Simulation summary

tetragonal scandium thiophosphate (I-4, tetragonal) was studied in DFT (r2SCAN), where its volumetric mass density equals 2.330 g/cm^3, its mean nearest-neighbour distance equals 2.121 angstrom, its cell parameter a equals 6.039 angstrom, its lattice parameter c equals 7.978 angstrom and its Sc-site bond length averaged over the 4 nearest neighbours equals 2.508 angstrom.